Simulation summary

1. zinc-blende GaAs [F-43m], C on As's site next to a vacancy of As, charge -1, spin 1/2, about C1 symmetry: r2SCAN on HSE06 geometries (remark: this charge is never the stable one) total spin-up minus spin-down population of the As atoms 0.35 electrons, total spin-up minus spin-down population of the C atoms 0.00 electrons, total spin-up minus spin-down population of the Ga atoms 0.65 electrons